Calculated properties

Ba2AtBrF2 in P4mm, tetragonal
functional: r2SCAN+rVV10
mean Bader basin volume (Ba): 25.3 Å³
mean Bader basin volume (At): 50.9 Å³
mean Bader basin volume (Br): 38.3 Å³
mean Bader basin volume (F): 14.5 Å³

FrSr2Nb3O10 in P4/mmm, tetragonal
functional: r2SCAN shifted to the HSE06 gap
refractive index at 589 nm (across c): 2.09
refractive index at 589 nm (along c): 2.13